Simulation summary

LiNbS3 (R3c) / HSE06 hybrid DFT / theoretical band gap: 1.49 eV
TiV3Ru4 (P4/mmm) / MACE-MPA-0 (machine-learned potential) (remark: without LO-TO splitting) / highest zone-center phonon: 299 cm⁻¹
Ti5VNiPd (Pmm2), +3% biaxial strain in the (100) plane / PET-OMat-S (machine-learned potential) / energy relative to the unstrained cell: 17.75 meV/atom / mean in-plane stress, positive in tension: 5.965 GPa
La2TiTe (R-3m) / PET-OMat-S (machine-learned potential) (remark: not the ground state) / formation energy: -0.34 eV per atom
TiAs (P4/nmm) / AM05 / density of states within about 0.2 eV of the Fermi level: 0.661 states/eV per atom / mean Fermi velocity: 3.814 10⁵ m/s
TaMo (Amm2) / r2SCAN meta-GGA / phonon-limited resistivity at 300 K: 9.5 μΩ cm
Mg3Al2Se6 (R3) / BLYP / electron effective mass: 0.25 electron masses
Cu2Sb-type manganese aluminum germanide (P4/nmm), +2% uniaxial strain along [001], other dimensions held / SevenNet-0 (machine-learned potential) (remark: without LO-TO splitting) / highest zone-center phonon: 286 cm⁻¹
CsKH2S2 (Pm) / optB88-vdW / theoretical band gap: 2.88 eV
Sc2HfNbGe2 (P-4m2), on the lattice of Sc2TiNbGe2 / DFT (PBEsol) / density of states within about 0.2 eV of the Fermi level: 0.842 states/eV per atom
In2P2S2Te5Se (P1) / DFT (PBEsol) (remark: doubtful) / static dielectric constant: 19.5
tungsten digermanide (I4/mmm) / vdW-DF3-opt1 / volume: 14.9 Å³ per atom
Sr2SnO4 (Pbam) / vdW-DF3-opt1 / volume: 14.7 Å³ per atom
Ga4AsSb3 (Pmm2) / HSE12 / theoretical band gap: 0.86 eV; vs measured: GaAs0.25Sb0.75 (alloy, F-43m): band gap = 0.68 eV (polycrystal, 300 K, optical)
magnesium zirconium trioxide (R3c) / DFT (PBEsol) / volume: 11.4 Å³ per atom
AgInSb (P4/nmm) / DFT (PBEsol) / bulk modulus: 66 GPa
Li2MnSnSe4 (I-4) / SevenNet-l3i5 (machine-learned potential) / formation energy: -0.77 eV per atom
YAlF6 (Fm-3m), +3% biaxial strain in the (001) plane, other dimensions held / HSE06 hybrid DFT / theoretical band gap: 9.21 eV
LiBiOSe (P4/nmm) / SevenNet-l3i5+D3(BJ) (machine-learned potential) / volume: 17.4 Å³ per atom
TiVGe (Ima2) / HSE06 hybrid DFT / theoretical band gap: 0.00 eV
TiSi2C3 (P3m1) / PBEsol+DMFT / largest lasting moment of a d shell in the paramagnet: 0.023 μB / largest instantaneous moment of a d shell: 1.464 μB
In4NP2Sb (P-4m2) / r2SCAN meta-GGA / lattice constant a: 4.154 Å / lattice constant c: 11.47 Å / density: 5.514 g/cm³ / mean distance to the nearest neighbour: 2.478 Å
HfTiC (Pmn21) / PET-OMat-S (machine-learned potential) / lowest optical phonon at the zone centre (negative if imaginary): 65.29 cm⁻¹
Mo6IrAl (Pm-3) / HSE06 hybrid DFT / theoretical band gap: 0.00 eV